* gas-phase reaction AlCl2(OiPr) → AlCl2(OH) + propene: PBE0-D3(BJ) magnitude of the transition state's imaginary frequency 1578 cm-1, C-H distance in the transition state (breaking bond) 1.282 Å, O-C distance in the transition state (breaking bond) 2.078 Å, O-H distance in the transition state (forming bond) 1.379 Å
* gas-phase reaction V(NtBu)(OiPr)3 → V(NtBu)H(OiPr)2 + Me2CO: PBE0-D3(BJ) magnitude of the transition state's imaginary frequency 202 cm-1, C-H distance in the transition state (breaking bond) 1.868 Å, V-O distance in the transition state (breaking bond) 2.194 Å, V-H distance in the transition state (forming bond) 1.669 Å
* the gas-phase reaction PCl3 + NH3 → PCl2(NH2) + HCl: PBE0-D3(BJ) magnitude of the transition state's imaginary frequency 227 cm-1, N-H distance in the transition state (breaking bond) 1.158 Å, P-Cl distance in the transition state (breaking bond) 2.901 Å, Cl-H distance in the transition state (forming bond) 1.689 Å, P-N distance in the transition state (forming bond) 1.815 Å
* gas-phase reaction NiI2 + NH3 → NiI(NH2) + HI: PBE0-D3(BJ) magnitude of the transition state's imaginary frequency 357 cm-1, N-H distance in the transition state (breaking bond) 1.986 Å, Ni-I distance in the transition state (breaking bond) 2.821 Å, I-H distance in the transition state (forming bond) 1.662 Å, Ni-N distance in the transition state (forming bond) 1.815 Å
* the gas-phase reaction SnI4 + HF → SnFI3 + HI: PBE0-D3(BJ) magnitude of the transition state's imaginary frequency 539 cm-1, F-H distance in the transition state (breaking bond) 1.218 Å, Sn-I distance in the transition state (breaking bond) 3.295 Å, I-H distance in the transition state (forming bond) 1.825 Å, Sn-F distance in the transition state (forming bond) 2.066 Å
* gas-phase reaction InH2(tBu) → InH + isobutane: ωB97M-V (remark: spin-contaminated) magnitude of the transition state's imaginary frequency 485 cm-1, In-H distance in the transition state (breaking bond) 1.757 Å, In-C distance in the transition state (breaking bond) 3.133 Å, C-H distance in the transition state (forming bond) 2.313 Å
* gas-phase reaction AlH2Cl → AlH + HCl: PBE0-D3(BJ) magnitude of the transition state's imaginary frequency 816 cm-1, Al-Cl distance in the transition state (breaking bond) 2.578 Å, Al-H distance in the transition state (breaking bond) 1.747 Å, Cl-H distance in the transition state (forming bond) 1.562 Å
* the gas-phase reaction Mo((CH3)3CN)2Cl2 → Mo((CH3)3CN)(NH)Cl2 + CH3C(CH2)CH3: PBE0-D3(BJ) magnitude of the transition state's imaginary frequency 437 cm-1, C-H distance in the transition state (breaking bond) 1.154 Å, C-N distance in the transition state (breaking bond) 2.729 Å, N-H distance in the transition state (forming bond) 1.787 Å
* gas-phase reaction Nb(NMe2)5 + NH3 → Nb(NH2)(NMe2)4 + HNMe2: PBE0-D3(BJ) magnitude of the transition state's imaginary frequency 1161 cm-1, N-H distance in the transition state (breaking bond) 1.239 Å, Nb-N distance in the transition state (breaking bond) 2.335 Å, N-H distance in the transition state (forming bond) 1.339 Å, Nb-N distance in the transition state (forming bond) 2.286 Å
* gas-phase reaction SiH3(NsBu2) + H2O → SiH3(OH) + HNsBu2: PBE0-D3(BJ) magnitude of the transition state's imaginary frequency 1091 cm-1, O-H distance in the transition state (breaking bond) 1.256 Å, Si-N distance in the transition state (breaking bond) 1.859 Å, N-H distance in the transition state (forming bond) 1.234 Å, Si-O distance in the transition state (forming bond) 2.138 Å
* gas-phase reaction BH2(vinyl) → BH3 + C2H2: ωB97M-V magnitude of the transition state's imaginary frequency 341 cm-1, C-H distance in the transition state (breaking bond) 1.871 Å, B-C distance in the transition state (breaking bond) 1.750 Å, B-H distance in the transition state (forming bond) 1.223 Å
* gas-phase reaction AsH2(NCO) → AsH + HNCO: PBE0-D3(BJ) magnitude of the transition state's imaginary frequency 1031 cm-1, As-H distance in the transition state (breaking bond) 1.751 Å, As-N distance in the transition state (breaking bond) 2.050 Å, N-H distance in the transition state (forming bond) 1.212 Å
* gas-phase reaction BH2(OMe) → BH3 + HCHO: ωB97M-V magnitude of the transition state's imaginary frequency 322 cm-1, C-H distance in the transition state (breaking bond) 2.175 Å, B-O distance in the transition state (breaking bond) 1.878 Å, B-H distance in the transition state (forming bond) 1.213 Å
* gas-phase reaction WO2Cl2 + SiH4 → WO2HCl + SiH3Cl: PBE0-D3(BJ) magnitude of the transition state's imaginary frequency 285 cm-1, Si-H distance in the transition state (breaking bond) 1.698 Å, W-Cl distance in the transition state (breaking bond) 2.489 Å, W-H distance in the transition state (forming bond) 1.809 Å, Cl-Si distance in the transition state (forming bond) 2.393 Å
* gas-phase reaction Al(CH3CH(CH2)CH3)2Cp → AlH(CH3CH(CH2)CH3)Cp + CH3C(CH2)CH3: PBE0-D3(BJ) magnitude of the transition state's imaginary frequency 587 cm-1, C-H distance in the transition state (breaking bond) 1.747 Å, Al-C distance in the transition state (breaking bond) 2.132 Å, Al-H distance in the transition state (forming bond) 1.67 Å
* gas-phase reaction Ta(NtBu)(NEt2)3 → Ta(NtBu)H(NEt2)2 + EtN=CHMe: PBE0-D3(BJ) magnitude of the transition state's imaginary frequency 94 cm-1, C-H distance in the transition state (breaking bond) 2.015 Å, Ta-N distance in the transition state (breaking bond) 2.397 Å, Ta-H distance in the transition state (forming bond) 1.839 Å
* gas-phase reaction La(NiPr2)3 → LaH(NiPr2)2 + iPrN=CMe2: PBE0-D3(BJ) magnitude of the transition state's imaginary frequency 234 cm-1, C-H distance in the transition state (breaking bond) 2.153 Å, La-N distance in the transition state (breaking bond) 2.576 Å, La-H distance in the transition state (forming bond) 2.225 Å
* the gas-phase reaction PMe3 + HF → PMe2F + CH4: PBE0-D3(BJ) magnitude of the transition state's imaginary frequency 749 cm-1, F-H distance in the transition state (breaking bond) 1.358 Å, P-C distance in the transition state (breaking bond) 2.354 Å, C-H distance in the transition state (forming bond) 1.227 Å, P-F distance in the transition state (forming bond) 2.099 Å
* gas-phase reaction BCl2(OiPr) → BCl2(OH) + propene: PBE0-D3(BJ) magnitude of the transition state's imaginary frequency 1067 cm-1, C-H distance in the transition state (breaking bond) 1.234 Å, O-C distance in the transition state (breaking bond) 2.235 Å, O-H distance in the transition state (forming bond) 1.472 Å
* the gas-phase reaction BiH2(vinyl) → BiH + C2H4: PBE0-D3(BJ) magnitude of the transition state's imaginary frequency 1014 cm-1, Bi-H distance in the transition state (breaking bond) 1.867 Å, Bi-C distance in the transition state (breaking bond) 2.316 Å, C-H distance in the transition state (forming bond) 1.498 Å
* gas-phase reaction La(OMe)3 + H2O → La(OH)(OMe)2 + MeOH: PBE0-D3(BJ) magnitude of the transition state's imaginary frequency 734 cm-1, O-H distance in the transition state (breaking bond) 1.212 Å, La-O distance in the transition state (breaking bond) 2.410 Å, O-H distance in the transition state (forming bond) 1.209 Å, La-O distance in the transition state (forming bond) 2.443 Å
* the gas-phase reaction Ni(dmamp)2 + H2 → NiH(dmamp) + Hdmamp, dmamp: 1-dimethylamino-2-methyl-2-propoxo: PBE0-D3(BJ) (remark: a ground state's spin is unsure) magnitude of the transition state's imaginary frequency 1152 cm-1, H-H distance in the transition state (breaking bond) 1.050 Å, Ni-O distance in the transition state (breaking bond) 2.127 Å, O-H distance in the transition state (forming bond) 1.216 Å, Ni-H distance in the transition state (forming bond) 1.852 Å
* gas-phase reaction AlH(CH3)F → AlF + CH4: PBE0-D3(BJ) magnitude of the transition state's imaginary frequency 819 cm-1, Al-C distance in the transition state (breaking bond) 2.183 Å, Al-H distance in the transition state (breaking bond) 1.613 Å, C-H distance in the transition state (forming bond) 1.876 Å